Computed values

Nb2CO in P-6m2, neutral B interstitial, 36-atom cell by DFT-PBE → density of states within about 0.4 eV of the Fermi level 0.249 states/eV per atom
VTaS4 in P-6m2, No. 187, substitutional Sb on the Ta site, 1 in 4 by DFT (LDA) → density of states within about 0.4 eV of the Fermi level 0.570 states/eV per atom, spin polarisation near the Fermi level -9.68 %, net spin moment of the cell 2.021 μB, largest spin moment on one atom 0.495 μB
Si2GeSn in P3m1 by DFT-PBE → density of states within about 0.4 eV of the Fermi level 0.082 states/eV per atom
IrTiO4 in P-421m, No. 113, neutral Ti vacancy, 24-atom cell by DFT-PBEsol → density of states within about 0.4 eV of the Fermi level 0.551 states/eV per atom